[PBEsol] β-Si3N4(0001) with NH2 and NH coverages of 6.0 and 6.0 nm⁻², band of the scissor of NH2 bonded to two Si (one mode per cell) at the reacting site before the step N-MoF5* + NH3 → N-MoF4(NH2)* + HF (earlier: MoF6 binds at N-H and loses F as HF; one surface proton had also moved), 1.5 nm² cell (remark: such values missed their lab check in r2SCAN+rVV10): band position (harmonic approximation) = 1530 cm-1
[PBE0-D3(BJ)/SMD//B3LYP-D4 with no outer waters] aqueous conversion of [Cu(HO2)3(H2O)]⁻ (square planar, doublet, ligand bound by 3 O, protonated at O ×3) to [Cu(HO2)2(H2O2)(OH)(H2O)]⁻ (square pyramidal, doublet, ligand bound by 2 O and 1 OH, protonated at O ×3 and coordinated O), balanced by liquid water; ligand, in any protonation state: peroxide (remark: not checked against measurements): ΔG°(25 °C) = 24.8 kJ/mol
[rev-vdW-DF2//r2SCAN+rVV10] otherwise bare Si0.5Ge0.5(001)-2×1 surface, biaxially strained by −2.0% to match the in-plane lattice of Si, reaction SiHCl2* → SiCl2* + H* (decomposition of an adsorbed fragment; the group's H moves to a surface Si atom that is three or more bonds from its site, and its Si atom bonds to a surface Ge atom that is two bonds from its site) at the two atoms of one dimer (Si-SiHCl2 and Si-H), 2.36 nm² cell (remark: r2SCAN+rVV10 missed its lab check on barriers; a lower path may exist; one random arrangement of the alloy; the reference surface relaxed to a lower form): activation barrier = 1.79 eV, Ea,rev = 2.08 eV
[r2SCAN with semicore states] non-crystalline InGaZnO4 formed by cooling at 3 kelvin per picosecond, O atom (bonded to 1 In and 2 Ga at 1.86 to 2.12 Å), defect-free, quenched sample 3 (remark: such values missed their lab check; a learned potential made the glass): ¹⁷O quadrupolar coupling constant C_Q = 4.93 MHz
[PBEsol] Mo (Im-3m), Cl adatom on the (110) surface, unreconstructed, with the step along [1-11], on the vicinal (5 4 -1) surface with terraces 11.5 Å wide, one Cl per 8.1 Å of step, with Cl at the step, bonded to 2 Mo of the terrace and 1 Mo of the step's edge: height relative to the unrelaxed step edge = 1.83 Å, lateral distance from the unrelaxed step edge (positive towards the lower terrace) = -1.69 Å, nearest Cl–Mo separation = 2.48 Å
[RPBE on rescaled rev-vdW-DF2 geometries] substitutional C impurity at a lattice site 2.3 Å beneath the (111) surface of Pd, C relaxes off the site (remark: the same calculation in rev-vdW-DF2 missed its lab check on pure metals): substitution energy of C for Pd (C referenced to gas-phase CH4 minus 2 H2, Pd to solid Pd) = 2.41 eV, segregation energy relative to the equivalent site 4.5 Å below the surface (negative if this site is favored) = -0.32 eV
[HSE06 on r2SCAN geometries] GaAs (F-43m), intrinsic stacking fault on (111), under 3% compressive strain along the plane's normal, counting the work against that constant stress: change in electron potential energy across the fault in the direction of the cation face = 0.004 eV
[r2SCAN ΔSCF on HSE06 geometries] SiO2 on 4H-SiC(1-100), Si atom (bonded to 4 C at 1.79 to 1.94 Å; 1.8 Å from the defect's centre; 1.1 Å into the 4H-SiC from the interface) at a C dangling bond (backed by three Si) (charge -1; 1.2 Å into the 4H-SiC from the interface) in a stack (remark: atoms' shifts narrowly missed their lab check; one small model of the interface; the frozen core made Si's shifts 12% too large in test molecules): defect-induced shift in the Si 2p binding energy of the same atom = -0.99 eV
[r2SCAN+rVV10] monoclinic P21/c Hf0.5Zr0.5O2 co-doped with Al (12.5%) and W (6.25%) on the cation sublattice, stress-free, one quasi-random Hf13Zr13Al4W2O64 cell: ⟨ε^S⟩, static relative permittivity = 20.4, lowest principal low-frequency permittivity at constant strain, electronic plus ionic = 15.5, intermediate principal static dielectric constant at constant strain = 20.5, maximum principal static dielectric constant, strain-clamped = 25.2
[scalar-relativistic ωB97M-V] O–Pt pair (neutral atoms, isolated), lowest electronic state found, classical scattering by the repulsive part of the potential, by centre-of-mass energy (remark: not checked against measurements): cross section for momentum transfer at an energy of 100 eV = 2.86 Å², cross section for momentum transfer at an energy of 300 eV = 1.79 Å², cross section for momentum transfer at an energy of 1000 eV = 0.955 Å², cross section for momentum transfer at an energy of 3000 eV = 0.466 Å²
[r2SCAN ΔSCF on r2SCAN+rVV10 geometries] pristine cobalt (0001) substrate, O atom (bonded to H and C, and to Co of the surface) of intact adsorbed EtOH, coverage 1.19 per nm²: O 1s core-level binding energy relative to EF (calibrated against one experimental peak) = 533.07 eV
[optB88-vdW//r2SCAN+rVV10] bare TiN(100), reaction Ru(tmm)(CO)3 → Ru(tmm)(CO)2* + CO* (Ru(tmm)(CO)3 = tricarbonyl(trimethylenemethane)ruthenium) at a full inhibitor layer of butanethiol (bound by BuSH → C4H9S* + ½ H2; 5.6 per nm²), 1.78 nm² cell (remark: not checked against measurements; from a constrained structure, not a true saddle; the inhibitors move aside, over an unknown barrier; the reference layer relaxed to a lower form): ΔE‡ relative to the separated reactants = 5.47 eV, inhibitor-induced shift in transition-state energy (inhibited minus uninhibited surface, each at its best site) = 6.04 eV
[PBEsol] Ga/Ta co-doped tetragonal Hf0.5Zr0.5O2 (P42/nmc) with 3.12% Ga and 3.12% Ta on the cation sites, stress-free, one quasi-random Hf15Zr15GaTaO64 cell (remark: the same calculation in r2SCAN+rVV10 missed its lab check): ⟨ε^S⟩, static relative permittivity = 62.7, lowest principal low-frequency permittivity at constant strain, electronic plus ionic = 19.1, intermediate principal static dielectric constant at constant strain = 70.2, maximum principal static dielectric constant, strain-clamped = 98.6
[RPBE + defect scattering theory] TiAl3 (I4/mmm), point defect Al_i, D022 structure (remark: not checked against measurements; a host atom left its site as it relaxed): Tr(Δρ0)/(3c) (c → 0) = 6.29 μΩ cm per at.%
[a collision-limit estimate on PBE0-D3(BJ)] gas-phase reaction MoCl3 → MoCl2 + Cl (remark: not checked against measurements): upper limit of log10 k∞ (k∞ in s⁻¹) at 200 °C = -25.5, upper limit of log10 k∞ (k∞ in s⁻¹) at 300 °C = -18.1, upper limit of log10 k∞ (k∞ in s⁻¹) at 400 °C = -12.9
[rev-vdW-DF2//r2SCAN+rVV10] hydroxylated m-HfO2(-111), OH_t = 2.3 nm⁻² and OH_br = 2.3 nm⁻² (t = terminal, br = bridging), reaction O-H* + O-Hf(NMe2)3* → (O)2Hf(NMe2)2* + HNMe2 (later ligand exchange; following O-H* + Hf(NMe2)4 → O-Hf(NMe2)3* + HNMe2; the grafted Hf is bonded to two O of the surface), 1.31 nm² cell (remark: r2SCAN+rVV10 missed its lab check on barriers): activation barrier = 1.24 eV, reverse barrier height with respect to the products in their adsorbed state = 0.72 eV, overall kinetic barrier for reaction and desorption (largest cumulative climb between any state and a later one) = 1.58 eV
[B3LYP-D4/C-PCM with no outer waters] [Co(SO4)(OH)(H2O)4]⁻(aq), octahedral, quartet, ligand bound by 1 sulfuryl O; ligand, in any protonation state: sulfate: bond length from Co to the ligand's sulfuryl O = 2.104 Å, Co–OH distance = 1.948 Å, shortest Co–OH2 bond length = 2.200 Å, Co–H2O bond length (max) = 2.217 Å
[r2SCAN+rVV10//rev-vdW-DF2] the reaction Ta((CH3)3CN)(N(CH3)2)2* → Ta(N(CH3)2)2* + (CH3)3CN* on Si-terminated TaSi2(10-12) (remark: this method puts whole depositions too far uphill): ΔrE for separately adsorbed species = -0.15 eV
[scalar-relativistic r2SCAN] an isolated pair of neutral Br and Au atoms, lowest electronic state found, the interaction energy over the bare nuclei's repulsion (remark: not checked against measurements): screening function at an interatomic distance of 1.4 Å = 0.00119, screening function at an interatomic distance of 1.5 Å = 0.000761, screening function at an interatomic distance of 1.6 Å = 0.000459, screening function at an interatomic distance of 1.8 Å = 9.38e-05, screening function at an interatomic distance of 2 Å = -7.96e-05, screening function at an interatomic distance of 2.2 Å = -0.000152
[r2SCAN+rVV10//rev-vdW-DF2] adlayer of atomic Mo on Mo/N-terminated β-Mo2N(001), 1.08 nm² cell (remark: not checked against measurements; at best metastable in rev-vdW-DF2): mean formation energy per adsorbate at 20.4 per nm², against Mo(s) = 0.57 eV
[a collision-limit estimate on ωB97M-V//PBE0-D3(BJ)] gas-phase reaction MoO2(NEt2)2 → MoO2(NEt2) + NEt2 (remark: not checked against measurements): upper limit of log10 k∞ (k∞ in s⁻¹) at 200 °C = -14.0, upper limit of log10 k∞ (k∞ in s⁻¹) at 300 °C = -8.0, upper limit of log10 k∞ (k∞ in s⁻¹) at 400 °C = -3.7
[RPBE//r2SCAN+rVV10] α-cristobalite SiO2(101) with 4.9 single silanols per nm², reaction O-Hf(C5H5)(NMe2)2* + O → O-Hf(C5H5)(NMe2)(NMeCH2)* + OH (hydrogen abstraction by a radical; following O-H* + HfCp(NMe2)3 → O-Hf(C5H5)(NMe2)2* + HNMe2; the grafted Hf is bonded to one O of the surface), 1.63 nm² cell (remark: not checked against measurements): ΔE_rxn from the separated reactants to the separated products = -0.72 eV, reaction energy at the most stable site found, from separated reactants to separated products = -0.78 eV
[PBEsol (partly with r2SCAN force constants) + T-matrix and Boltzmann transport] 4H-SiC, point defect Be_C, 4H polytype, quasi-cubic (k) C site, charge +4, Be relaxed off the site, like an interstitial beside a vacancy, no free-carrier scattering, 1e20 defects/cm³ (remark: the same calculation in r2SCAN missed its lab check on dopants that give free carriers; the defect's scattering is probably a little low; from a small supercell, whose images affect the defect strongly): in-plane (⊥ c) lattice thermal conductivity at 300 K = 182 W/m-K, lattice thermal conductivity along the c axis at 300 K = 165 W/m-K
[DD-PBE0] interstitial molecular H2 in amorphous In-Ga-Zn-O with In:Ga:Zn of 2:2:1 (remark: a learned potential made the glass; not checked against measurements): SD of the minimum one-step H2 hopping barrier across sites bordering voids (charge state 0) = 0.26 eV, standard deviation over void-adjacent sites of the lowest single-step barrier for H2 dissociation into a metal-bound H and a hydroxyl in charge state 0 = 0.30 eV